{"formula": "Ir(Me-amd)(CO)2 adsorbed on Ir(111) precovered with 6.2 CN per nm²", "case": "1.61 nm² cell, Me-amd: N,N'-dimethylacetamidinate", "xc": "optB88-vdW//rev-vdW-DF2", "remark": "the same calculation in rev-vdW-DF2 missed its lab check on clean surfaces; the layer rearranges into a higher form than its reference, and a lower one may exist; the search may have missed a lower arrangement of the layer; it binds differently on the clean surface", "change in adsorption energy from the clean surface (positive if weaker) [eV]": -0.84}
{"formula": "clean Si(001)-2×1", "case": "band of the scissor of AsH2 bonded to Si (one mode per cell) at the reacting site after the step AsH3(g) → AsH2* + H* (at the two atoms of one dimer (bare Si and bare Si)), 2.4 nm² cell", "xc": "r²SCAN+rVV10", "remark": "not checked against measurements; the product may have lower forms", "infrared intensity (per cell, field normal to the surface) [km/mol]": 0.5}
{"formula": "reaction Rh(MeCp)(chd)* + O* → Rh(MeCp)* + cyclo[CH(O)CH2CH2CHCHCH]* on Rh(111)", "case": "chd: 1,3-cyclohexadiene", "xc": "r²SCAN+rVV10//rev-vdW-DF2", "remark": "the same calculation in rev-vdW-DF2 missed its lab check; only an estimate, as no saddle converged; the slab's lower magnetic state isn't used; further bonds break past the saddle", "activation barrier from the separately adsorbed reactants [eV]": 1.93}
{"formula": "silicon carbodiimide nitride", "sg": "#41", "case": "Cr_Si center", "xc": "DFT (r2SCAN)", "distance from the Cr atom to its nearest neighbour, N (charge +2) [Å]": 1.72, "displacement of the Cr atom from the lattice site (charge +2) [Å]": 0.05, "distance from the Cr atom to its nearest neighbour, N (charge +1) [Å]": 1.76, "displacement of the Cr atom from the lattice site (charge +1) [Å]": 0.02, "distance from the Cr atom to its nearest neighbour, N (charge 0) [Å]": 1.79, "displacement of the Cr atom from the lattice site (charge 0) [Å]": 0.10}
{"formula": "non-crystalline In–Ga–Zn oxide with [In]:[Ga]:[Zn] = 10:1:1", "case": "O atom (bonded to 3 In and 1 Ga; 2.79 Å from the defect) at an O vacancy with one H 2.6 Å away (charge -1; as H on metal; the missing O was bonded to 3 In; the metals nearest to the vacant site are In at 1.9 Å, In at 2.2 Å, In at 2.3 Å, In at 2.9 Å and Zn at 3.2 Å)", "xc": "LAK on r²SCAN geometries", "remark": "such values missed their lab check; a learned potential made the glass; it may ionize in a larger cell; metals trap two of the electrons, and in HSE06 such forms are almost never as stable as charge +1", "quadrupole coupling C_Q of ¹⁷O [MHz]": 2.33}
{"formula": "non-crystalline In–Ga–Zn oxide with [In]:[Ga]:[Zn] = 2:3:1", "case": "In atom (bonded to 6 O at 2.07 to 2.40 Å), melt-quench model no. 3, without defects", "xc": "HSE06 on r²SCAN geometries", "remark": "such values missed their lab check, which had only other elements; a learned potential made the glass", "quadrupole coupling C_Q of ¹¹⁵In [MHz]": -266}
{"formula": "monoclinic (P21/c) ZrO2 with Y on 3.12% of the cation sites, Gd on 3.12% of the cation sites and compensating vacancies on 1.56% of the O sites", "case": "stress-free, one quasi-random Zr30YGdO63 cell", "xc": "DFT (PBEsol)", "remark": "not checked against measurements", "energy relative to the polar Pca21 phase [meV per formula unit]": -41.4}
{"formula": "amorphous Ga2O3", "case": "O atom (bonded to 3 Ga; 3.59 Å from the defect) at an O vacancy holding one H (charge +1; as H on metal; the missing O was bonded to 3 Ga; nearest metals Ga at 1.8 Å, Ga at 2.1 Å, Ga at 2.4 Å, Ga at 3.2 Å and Ga at 3.5 Å)", "xc": "HSE06 on r²SCAN geometries", "remark": "such values missed their lab check; a learned potential made the glass", "quadrupole coupling C_Q of ¹⁷O [MHz]": 5.85}
{"formula": "amorphous indium-gallium oxide (2:1 In:Ga)", "case": "O atom (bonded to 4 In; 2.93 Å from the defect) at an O vacancy holding one H (charge +1; as H on metal; the missing O was bonded to 2 In and 1 Ga; nearest metals Ga at 1.9 Å, In at 2.1 Å, In at 2.7 Å, In at 3.3 Å and In at 3.5 Å)", "xc": "DFT (r2SCAN)", "remark": "not checked against measurements; a learned potential made the glass; without the cell's charged background, about 0.2 eV higher per unit of positive charge; with the core hole its sign may differ", "initial-state O 1s binding-energy shift (relative to its element's mean in the defect-free film) [eV]": 0.94, "initial-state O 1s binding-energy shift (relative to the same atom without the defect) [eV]": 0.25}
{"formula": "Ge at the Σ7 (321)[-111] symmetric tilt grain boundary in bcc Mo", "case": "areal solute density 1/0.93 nm⁻²", "xc": "DFT (r2SCAN)", "remark": "not checked against measurements", "free-surface segregation energy from a substitutional site in bulk Mo (negative if bound) (solute at its most stable site on either fracture surface) [eV]": -2.11}
{"formula": "ordered Ga0.5Al0.5Sb", "sg": "#115", "case": "Rh_Al center, ordered alloy", "xc": "hybrid DFT (HSE06)", "remark": "a charge may not be stable", "lowest stable charge [e]": -2}
{"formula": "bare AlN (11-20) surface", "case": "reaction Ga(C2H5)3(g) → Ga(C2H5)2* + C2H5* (dissociative adsorption; Ga(C2H5)2 goes to the N atom and C2H5 to the Al atom) at two bonded surface atoms (bare Al and bare N), 1.07 nm² supercell", "xc": "transition-state theory on r²SCAN+rVV10", "remark": "this method missed its lab check on barriers; a lower path may exist", "log10 of the rate constant of crossing the barrier in s⁻¹ (from the adsorbed state, 1100 °C)": 11.1, "log10 of the rate constant of crossing the barrier in s⁻¹ (from the adsorbed state, 1350 °C)": 11.4, "log10 of the rate constant of crossing the barrier in s⁻¹ (from the adsorbed state, 1600 °C)": 11.6}